Calculated properties

Task: estimate the result of a mean-field microkinetic model on optB88-vdW//rev-vdW-DF2 (worse than guessing on published processes) for thermal ALD of Ti5Si3 on Si/Ti-terminated Ti5Si3(0001) from TiCpCl3, then Si2Cl6, then H2 (doses: 10 Pa for 2 s then 100 Pa for 10 s then 100 Pa for 10 s, with 5 s purges) (remark: this model missed its lab check; the model has no sink for the precursor's carbon, so any that stays limits growth; some by-products' volatility is assumed; etching, with solid TiC favoured; that may be false, as this functional puts deposition too far uphill; etching may be this functional's error).
Answer: net Si loading per cycle at T = 300 °C -0.42 atoms/nm² and net Ti loading per cycle at T = 300 °C -0.70 atoms/nm²